{"formula": "In3GaTe2Se2", "sg": "P3m1, No. 156", "case": "substitutional phosphorus impurity at the selenium site (P_Se) (next to 3 Ga), substitution level 1/8", "xc": "DFT (LDA)", "remark": "doubtful", "net spin moment of the cell [μB]": 0.215, "largest spin moment on one atom [μB]": 0.021}
{"formula": "silver aluminum gallium telluride (Ag2AlGaTe4)", "sg": "I-4, No. 82", "case": "substitutional cobalt impurity at the aluminum site (Co_Al), substitution level 1/4", "xc": "PBE0", "net spin moment of the cell [μB]": 2, "largest spin moment on one atom [μB]": 2.263}
{"formula": "Y2TaNbO8", "sg": "C2", "case": "N substituting for O (site 2 of 4), 6.25% N", "xc": "DFT-PBEsol", "net spin moment of the cell [μB]": 1, "largest spin moment on one atom [μB]": 0.239}
{"formula": "rubidium potassium titanium chloride (RbKTiCl6)", "sg": "F-43m, No. 216", "case": "substitutional vanadium impurity at the titanium site, substitution level 1/4", "xc": "WC", "net spin moment of the cell [μB]": 1, "largest spin moment on one atom [μB]": 0.992}
{"formula": "Ge3Si3N8", "sg": "P-6, No. 174", "case": "substitutional aluminum impurity at the germanium site (Al_Ge), substitution level 1/6", "xc": "DFT-PBEsol", "remark": "doubtful: the moment doesn't fit the electron count, so bands are partly filled on this k-mesh", "net spin moment of the cell [μB]": 0.851, "largest spin moment on one atom [μB]": 0.176}
{"formula": "polar orthorhombic zirconium(IV) oxide", "case": "substitutional niobium impurity at the zirconium site (Nb_Zr), with 25% niobium", "xc": "DFT-PBEsol", "net spin moment of the cell [μB]": 1}
{"formula": "HgCd2S2Se", "sg": "P3m1", "case": "In substituting for Cd (next to 3 S and 1 Se), 25% In", "xc": "HSE06+D3(BJ)", "remark": "doubtful", "net spin moment of the cell [μB]": 0.000, "largest spin moment on one atom [μB]": 0.000}
{"formula": "tin platinum sulfide (SnPtS4)", "sg": "P-3m1, No. 164", "case": "substitutional iodine impurity at the sulfur site (I_S) (next to 3 Pt), substitution level 1/16", "xc": "DFT (LDA)", "remark": "doubtful", "net spin moment of the cell [μB]": 0.002, "largest spin moment on one atom [μB]": 0.000}
{"formula": "HfZrGe2O8", "sg": "I-4, No. 82", "case": "substitutional indium impurity at the germanium site (In_Ge) (site 1 of 2), substitution level 1/4", "xc": "DFT-PBE", "remark": "doubtful", "net spin moment of the cell [μB]": 1}
{"formula": "FeOF (iron(III) oxyfluoride)", "sg": "Pmn21, No. 31", "case": "neutral missing oxygen atom (V_O), 24-atom supercell", "xc": "DFT-r2SCAN", "net spin moment of the cell [μB]": 0.023, "largest spin moment on one atom [μB]": 3.928}
{"formula": "titanium tin oxide (TiSn3O8)", "sg": "Cmmm, No. 65", "case": "neutral interstitial hydrogen atom (H_i), 24-atom supercell", "xc": "DFT (LDA)", "remark": "doubtful", "net spin moment of the cell [μB]": 0.197, "largest spin moment on one atom [μB]": 0.072}
{"formula": "Cs2PtCl3F3", "sg": "Fmm2", "case": "neutral Cl vacancy (site 2 of 2), 36-atom cell", "xc": "DFT-PBEsol", "net spin moment of the cell [μB]": 1, "largest spin moment on one atom [μB]": 0.379}
{"formula": "Mg3NH3", "sg": "Pm-3m, No. 221", "case": "neutral missing nitrogen atom (V_N), 56-atom supercell", "xc": "r2SCAN+D3(BJ)", "remark": "doubtful", "net spin moment of the cell [μB]": 1}
{"formula": "NaH3SO5", "sg": "Cc, No. 9", "case": "substitutional nitrogen impurity at the oxygen site (N_O) (site 5 of 5), with 10% nitrogen", "xc": "DFT-r2SCAN", "net spin moment of the cell [μB]": 1, "largest spin moment on one atom [μB]": 0.343}
{"formula": "magnesium zinc oxide (MgZn2O3)", "sg": "Imm2, No. 44", "case": "substitutional manganese impurity at the zinc site (Mn_Zn), with 25% manganese", "xc": "DFT-PBEsol", "net spin moment of the cell [μB]": 5, "largest spin moment on one atom [μB]": 4.274}
{"formula": "rubidium manganese antimonide (RbMnSb)", "sg": "P4/nmm, No. 129", "case": "neutral missing rubidium atom (V_Rb), (001) biaxial strain ε = -1.5% (indexed on the ordered crystal's axes), 24 atoms per cell", "xc": "DFT-PBE", "remark": "doubtful", "net spin moment of the cell [μB]": 0.002, "largest spin moment on one atom [μB]": 4.079}
{"formula": "LiH", "sg": "Fm-3m", "case": "Ni substituting for Li, 12.5% Ni", "xc": "DFT-PBEsol", "remark": "doubtful: the moment doesn't fit the electron count, so bands are partly filled on this k-mesh", "net spin moment of the cell [μB]": 0.632, "largest spin moment on one atom [μB]": 0.418}
{"formula": "PbSnBr2I2", "sg": "R3m", "case": "neutral I vacancy (next to 3 Sn), 24-atom cell", "xc": "PBE+D3(BJ)", "remark": "doubtful: the moment doesn't fit the electron count, so bands are partly filled on this k-mesh", "net spin moment of the cell [μB]": 0.778, "largest spin moment on one atom [μB]": 0.078}
{"formula": "rock-salt lead monotelluride", "case": "substitutional indium impurity at the lead site (In_Pb), substitution level 1/16", "xc": "DFT-PBE", "remark": "doubtful", "net spin moment of the cell [μB]": 0.318, "largest spin moment on one atom [μB]": 0.057}
{"formula": "Ga2AlP2As", "sg": "P3m1, No. 156", "case": "substitutional tin impurity at the phosphorus site (Sn_P) (next to 1 Al and 3 Ga), with 25% tin", "xc": "DFT-PBEsol", "remark": "doubtful", "net spin moment of the cell [μB]": 0.307, "largest spin moment on one atom [μB]": 0.074}
{"formula": "GaSe (gallium monoselenide)", "case": "neutral missing gallium atom (V_Ga) in a sheet, 64-atom supercell", "xc": "DFT-PBE", "net spin moment of the cell [μB]": 1, "largest spin moment on one atom [μB]": 0.126}
{"formula": "Cs2PtI6 (cesium hexaiodoplatinate(IV))", "sg": "Fm-3m, No. 225", "case": "substitutional aluminum impurity at the platinum site (Al_Pt), substitution level 1/4", "xc": "r2SCAN+rVV10", "remark": "doubtful", "net spin moment of the cell [μB]": 0.498, "largest spin moment on one atom [μB]": 0.032}
{"formula": "Mo4SeS3Te4", "case": "neutral Mo vacancy (next to 3 S and 3 Te) in a sheet, 36-atom cell", "xc": "DFT (LDA)", "remark": "doubtful: the moment doesn't fit the electron count, so bands are partly filled on this k-mesh", "net spin moment of the cell [μB]": 1.421, "largest spin moment on one atom [μB]": 0.121}
{"formula": "β-GaAlO3", "case": "neutral missing aluminum atom (V_Al), 30-atom supercell", "xc": "DFT (LDA)", "net spin moment of the cell [μB]": 3.001, "largest spin moment on one atom [μB]": 0.391}
{"formula": "SnGeSi14", "sg": "P-42m, No. 111", "case": "substitutional gallium impurity at the silicon site (Ga_Si) (site 5 of 5), substitution level 1/28", "xc": "RPBE", "remark": "doubtful", "net spin moment of the cell [μB]": 0.256, "largest spin moment on one atom [μB]": 0.019}
{"formula": "galena (PbS)", "sg": "Fm-3m", "case": "In substituting for Pb, 1 in 16", "xc": "DFT-PBE", "remark": "doubtful", "net spin moment of the cell [μB]": 0.500, "largest spin moment on one atom [μB]": 0.114}
{"formula": "barium zirconium tin oxide (Ba3ZrSn2O9)", "sg": "P-3m1, No. 164", "case": "neutral missing tin atom (V_Sn), 45-atom supercell", "xc": "DFT-PBEsol", "net spin moment of the cell [μB]": 4, "largest spin moment on one atom [μB]": 0.383}
{"formula": "GeSi2N4", "sg": "Pm", "case": "Ga substituting for Ge (site 1 of 2), 1 in 4", "xc": "DFT-PBE", "remark": "doubtful: the moment doesn't fit the electron count, so bands are partly filled on this k-mesh", "net spin moment of the cell [μB]": 0.711, "largest spin moment on one atom [μB]": 0.081}
{"formula": "magnesium zinc selenide (MgZnSe2)", "sg": "R3m, No. 160", "case": "substitutional bismuth impurity at the selenium site (Bi_Se) (next to 3 Mg and 1 Zn), substitution level 1/14", "xc": "DFT-PBE", "net spin moment of the cell [μB]": 1, "largest spin moment on one atom [μB]": 0.228}
{"formula": "SiO2", "sg": "P1", "case": "neutral F interstitial, 24-atom cell", "xc": "DFT-r2SCAN", "net spin moment of the cell [μB]": 1, "largest spin moment on one atom [μB]": 0.712}
{"formula": "FeSi-type RuSi", "sg": "P213", "case": "neutral Si-on-Ru antisite, 32-atom cell", "xc": "DFT-PBEsol", "remark": "doubtful", "net spin moment of the cell [μB]": 0.395, "largest spin moment on one atom [μB]": 0.038}
{"formula": "GaAlN2", "sg": "P3m1", "case": "neutral Ga vacancy (site 2 of 2), 32-atom cell", "xc": "DFT-PBE", "remark": "doubtful: the moment doesn't fit the electron count, so bands are partly filled on this k-mesh", "net spin moment of the cell [μB]": 1.723, "largest spin moment on one atom [μB]": 0.395}